HSE06 gives Sr3LaRuZnO8 in Amm2, No. 38 a largest on-site spin moment of 2.109 Bohr magnetons. PET-MAD-S 1.6+D3(BJ) (machine-learned potential) predicts that a 2D sheet of Ca2CdI6 in C2/m, No. 12 (thickness of 3 layers) has an energy of cleavage of 0.21 J m-2. r2SCAN gives a Pd-on-Ag substitution (Pd_Ag) in W4Ag in I4/m, No. 87 (1 in every 5 substituted) an electronic DOS in a window of about ±0.4 eV centered on the Fermi energy of 0.767 states/eV per atom. r2SCAN gives a Sn-on-Sc substitution (Sn_Sc) (site 2 of 2) in YSc4AlN6 in Pmmm, No. 47 (1 in every 8 substituted) a unit-cell edge length a of 3.169 Å, a b-axis lattice constant of 4.566 Å, a c of 9.587 Å, a mean dopant–neighbour distance over the 6 closest atoms of 2.216 Å and a volume change per atom of 0.103 %. r2SCAN predicts that a Be4CdTe5(100) slab in I-4m2, No. 119 (4.1 Å thick layer) has a computed direct band gap of 2.565 eV. optPBE-vdW gives a La-on-Sr substitution (La_Sr) in SrYIr4 in F-43m, No. 216 (1 in every 4 substituted) an electronic DOS in a window of about ±0.4 eV centered on the Fermi energy of 0.795 states/eV per atom. HSE06 predicts that a Ti4MoIr5(110) slab in P4/mmm, No. 123 (8.1 Å thick layer) has a work function Φ of 4.49 eV. optB86b-vdW predicts that a Mg2CdS2Se(100) slab in Cmc2_1, No. 36 (6.2 Å thick layer) has a computed electronic band gap of 2.60 eV. PBEsol predicts that a Mn-on-vanadium substitution (Mn_V) in TaV2C2 in R-3m, No. 166 (1 in every 14 substituted) has an electronic DOS in a window of about ±0.4 eV centered on the Fermi energy of 0.546 states/eV per atom, a spin polarization ratio near the Fermi energy of 3.34 %, a total spin moment per cell of 2.32 Bohr magnetons and a largest on-site spin moment of 1.818 Bohr magnetons. PBEsol gives Sn substituting for Si in B20 NiSi in P213 (1 in 16) a substitutional energy of 1.56 eV. HSE06 predicts that Pd2B in Pnnm has an electronic DOS in a window of about ±0.4 eV centered on the Fermi energy of 0.208 states/eV per atom. r2SCAN predicts that Zr2Ti2As4Te3Se in C2, No. 5 has an average bond length from Te to its 4 closest atoms of 2.896 Å and an average bond length from Se to its 4 closest atoms of 2.840 Å. r²SCAN+D3(BJ) predicts that Ge substituting for Al (site 2 of 4) in In3GaAl4P8 in P3m1 (1 in 12) (remark: doubtful) has a total spin moment per cell of 0.250 Bohr magnetons and a largest on-site spin moment of 0.039 Bohr magnetons. MS2 predicts that Y3MnAl3Ge2 in P-62m, No. 189 has a total magnetic moment per atom of 0.22 μ_B/atom. r2SCAN gives a neutral vacant Na site (Va_Na) in Na3Ba3PBi2 in P31m, No. 157 (relative to the pure elements, supercell of 27 atoms) an E_form of 1.38 eV. HSE06 predicts that an Al-on-Si substitution (Al_Si) (next to 6 Pd and 3 Zr) in ZrPdSi in P31m, No. 157 (1 in every 9 substituted) has an electronic DOS in a window of about ±0.4 eV centered on the Fermi energy of 0.368 states/eV per atom.